{"compound": "Ba2Sr7", "space_group": "P-3m1", "method": "r²SCAN", "lattice constant a [Å]": 6.887, "lattice constant c [Å]": 12.61, "density [g/cm³]": 2.847, "mean distance to the nearest neighbour [Å]": 4.183, "shortest distance between two atoms [Å]": 4.164}